Task: estimate the r²SCAN result for Re substituting for Cu in TiCu2Al (Fm-3m) (6.25% Re).
Answer: density of electronic states g(E) within roughly 0.4 eV on either side of the Fermi level 0.398 states/eV per atom

Task: estimate the GGA-PBEsol result for a neutral Al vacancy (5-fold site) in La2CuGa4Al3 (P-4m2) (30-atom cell) (remark: doubtful: the average over energy may be far from the value at the Fermi level itself, and can even change the other way).
Answer: density of electronic states g(E) within roughly 0.4 eV on either side of the Fermi level 0.307 states/eV per atom

Task: estimate the r²SCAN result for a neutral Al-on-Pt antisite in MgZr3Pt2PdAl2 (Cm) (27-atom cell).
Answer: density of electronic states g(E) within roughly 0.4 eV on either side of the Fermi level 0.464 states/eV per atom

Task: estimate the GGA-PBEsol result for LaAuGa2 (Cmcm).
Answer: density of electronic states g(E) within roughly 0.4 eV on either side of the Fermi level 0.351 states/eV per atom, polycrystalline shear modulus in the Voigt-Reuss-Hill approximation 46.33 GPa, Young's modulus E in the Hill approximation 118.8 GPa, Poisson's ratio (Voigt–Reuss–Hill average) 0.283, polycrystalline longitudinal sound velocity 3.967 km s⁻¹ and polycrystalline transverse sound velocity 2.183 km s⁻¹